Computed values

r2SCAN run on orthorhombic CsMg2Pb2As3 (Pmmm) finished: density of states within about 0.2 eV of the Fermi level = 0.104 states/eV per atom
SG4 run on monoclinic Y2Pt6Al (C2/m) finished: density of states within about 0.2 eV of the Fermi level = 0.447 states/eV per atom
HSE06 run on tetragonal BaZnSn3 (I4mm) finished: density of states within about 0.2 eV of the Fermi level = 0.300 states/eV per atom
LDA run on BaSnBi2 (Cmcm), +1% biaxial strain in the (100) plane finished: density of states within about 0.2 eV of the Fermi level = 0.452 states/eV per atom
TM run on orthorhombic AlMo5 (Cmmm), +1.5% (010) biaxial strain finished: density of states within about 0.2 eV of the Fermi level = 0.838 states/eV per atom
r2SCAN+D3(BJ) run on tetragonal In2GaTe2S (P4mm), at a pressure of 4 GPa finished: density of states within about 0.2 eV of the Fermi level = 0.366 states/eV per atom
BEEF-vdW run on rhombohedral Ru5Cu2Ni (R-3m) finished: density of states within about 0.2 eV of the Fermi level = 1.146 states/eV per atom, spin polarisation near the Fermi level = 10.85 %, largest spin moment on one atom = 0.896 μB
PBEsol run on orthorhombic Ni3S2 (Cmcm) finished: density of states within about 0.2 eV of the Fermi level = 0.767 states/eV per atom